r2SCAN gives intermetallic Mn3FePt4 (space group P4/mmm) (remark: not the ground state) a net spin moment of 2.16 Bohr magnetons per atom.
LDA gives TaW2ReS8 (space group Cm) (+2% uniaxial strain along [001]) a theoretical electronic band gap of 0.00 eV.
PBEsol predicts that indium fluoride (space group R-3c) (under biaxial strain of -3% in the (0001) plane) has an electron band mass of 0.49 m₀.
r2SCAN predicts that B2SbAs (space group Cm) (+1% uniaxial strain along [100]) has an electron band mass of 0.28 m₀.
LDA gives iron palladium sulfide (FePdS2) (space group P-6m2) (P = 4 GPa) (remark: doubtful) an average volume per atom of 13.8 Å^3/atom.
LDA gives ordered Sn1.5Ge0.5C5 (space group R3m) an electronic DOS in a window of about ±0.4 eV centered on the Fermi energy of 0.087 states/eV per atom.
PBEsol gives SrAl2O4 (space group P21) (-1% biaxial strain in the (010) plane) a photon energy at which the absorption coefficient reaches 10 μm⁻¹ of 5.675 eV, a reflectance at 589 nm of 7.745 %, a RI at 589 nm of 1.771, a k at 589 nm of 0.000, a RI at 193 nm of 2.190 and a k at 193 nm of 0.255. As measured, unstrained SrAl2O4 (P21) has a refractive index of 1.649 (at 589 nm, least principal value).
HSE06+D3 predicts that CH6F6N3P (space group R-3m) has a theoretical electronic band gap of 7.16 eV.